Calculated properties

gaseous MoO(Me-amd), name: (N,N'-dimethylacetamidinato)oxomolybdenum
functional: B2GP-PLYP-D3(BJ)//ωB97X-D3(BJ)
remark: the doublet is spin-contaminated, so the true gap may differ much
electronic energy of the doublet relative to the quartet: 0.43 eV

gaseous MoCpBr2, name: dibromo(cyclopentadienyl)molybdenum
functional: PBE0-D3(BJ)//ωB97X-D3(BJ)
remark: the doublet is spin-contaminated, so the true gap may differ much
electronic energy of the doublet relative to the quartet: 0.32 eV

gaseous NbO(OH)⁻, quartet, anion of: hydroxooxoniobium
functional: B2GP-PLYP-D3(BJ)//ωB97X-D3(BJ)
remark: the doublet is spin-contaminated, so the true gap may differ much; a ground state's spin is unsure
electronic energy of the doublet relative to the quartet: 0.10 eV

gaseous NbO(OMe)⁻, quartet, anion of: methoxooxoniobium
functional: B2GP-PLYP-D3(BJ)//ωB97X-D3(BJ)
remark: the doublet is spin-contaminated, so the true gap may differ much; a ground state's spin is unsure
electronic energy of the doublet relative to the quartet: 0.08 eV

gaseous WS2⁻, quartet, anion of: tungsten disulfide
functional: PBE0-D3(BJ)//ωB97X-D3(BJ)
remark: the doublet is spin-contaminated, so the true gap may differ much
electronic energy of the doublet relative to the quartet: 0.37 eV

gaseous Mo(O)H, name: hydridooxomolybdenum
functional: r2SCAN-D4//ωB97X-D3(BJ)
remark: the doublet is spin-contaminated, so the true gap may differ much
electronic energy of the doublet relative to the quartet: 0.44 eV

gaseous RuF(NH2)⁺, quartet, cation of: amidofluororuthenium
functional: ωB97M-V//ωB97X-D3(BJ)
remark: the doublet is spin-contaminated, so the true gap may differ much
electronic energy of the doublet relative to the quartet: 0.17 eV

gaseous TaCl(OH), name: chloro(hydroxo)tantalum
functional: PBE0-D3(BJ)//ωB97X-D3(BJ)
remark: the doublet is spin-contaminated, so the true gap may differ much; a ground state's spin is unsure
electronic energy of the doublet relative to the quartet: 0.18 eV

gaseous MoCl2(NCMe)2⁻, quartet, anion of: bis(acetonitrile)dichloromolybdenum
functional: PBE0-D3(BJ)//ωB97X-D3(BJ)
remark: the doublet is spin-contaminated, so the true gap may differ much; a ground state's spin is unsure; the ion is at best metastable
electronic energy of the doublet relative to the quartet: 0.05 eV

gaseous Co(NH2)⁻, quartet, anion of: amidocobalt
functional: r2SCAN-D4//ωB97X-D3(BJ)
remark: the doublet is spin-contaminated, so the true gap may differ much
electronic energy of the doublet relative to the quartet: 0.41 eV

gaseous Nb(NtBu)H⁻, quartet, anion of: (tert-butylimido)hydridoniobium
functional: ωB97M-V//ωB97X-D3(BJ)
remark: the doublet is spin-contaminated, so the true gap may differ much; a ground state's spin is unsure
electronic energy of the doublet relative to the quartet: 0.05 eV

gaseous W(NH2)2⁺, quartet, cation of: diamidotungsten
functional: ωB97M-V//ωB97X-D3(BJ)
remark: the doublet is spin-contaminated, so the true gap may differ much
electronic energy of the doublet relative to the quartet: 0.31 eV